Sm6Co2In [Immm] by r²SCAN -> maximum sphere-projected spin moment m_s without 4f moments 1.12 μB
Mg2Ir6B [Fm-3m] by r²SCAN -> absorption cross section per unit volume of a small sphere in water from 400 to 700 nm 16 μm²/μm³, absorption cross section per unit volume of a small sphere in water from 700 to 1350 nm 4.2 μm²/μm³
Mg2Mn3O8 [P63mc] by r2SCAN+U -> electric field gradient V_zz at Mn 5.85 ×10²¹ V/m², EFG asymmetry parameter η at the Mn site 0.10, Mn quadrupolar coupling magnitude 46.7 MHz, highest NQR transition frequency for Mn 14.0 MHz
TlTiVF6 [C2/c] by r2SCAN+U -> vanadium 3d occupation number per atom 3.4, DOS-weighted average of E − E_VBM over occupied V 3d states -0.72 eV, fluorine 2p occupation number per atom 5.6, DOS-weighted average of E − E_VBM over occupied F 2p states -6.28 eV
Ti4C3 [C2/m] by r²SCAN -> ε_2^inter(3 eV) 13, ε_2^inter(5 eV) 12
Ni7As [Fm-3m] by r²SCAN -> lightness in the CIE L*a*b* color space 84, CIELAB a* 0.00, CIE 1976 b* coordinate 1, C* 1
SrGaAtO6 [P-31c] by HSE -> calculated band gap 2.92 eV
LiInPaCl6 [P-31c] by r2SCAN+rVV10 -> chlorine 3p occupation number per atom 5.4, DOS-weighted average of E − E_VBM over occupied Cl 3p states -4.16 eV
La8Co2Rh3 [C2/m] by r²SCAN -> rhodium 4d occupation number per atom 8.3, centre of gravity of the occupied Rh 4d states with respect to the Fermi energy -2.76 eV
Pt2Zn [C2/m] by r²SCAN -> electric field gradient V_zz at Zn 1.56 ×10²¹ V/m², EFG asymmetry parameter η at the Zn site 0.77, Zn quadrupolar coupling magnitude 4.61 MHz, highest NQR transition frequency for Zn 1.27 MHz
CaIr3Ga2 [P6/mmm] by r²SCAN -> electronic density of states at the Fermi level N(E_F) 0.60 per eV per atom
TlCrWO6 [P312] by r2SCAN+U -> average net Bader charge per Tl atom 1.78 e, average net Bader charge per Cr atom 1.89 e, average net Bader charge per W atom 3.21 e, average net Bader charge per O atom -1.15 e